Computed values

Mg₃O₄Zn [P4/mmm] | HSE06@PBE (remark: doubtful: the step to a band edge, which was taken from another method's bands, may not hold here) | theoretical band-gap energy: 4.3 eV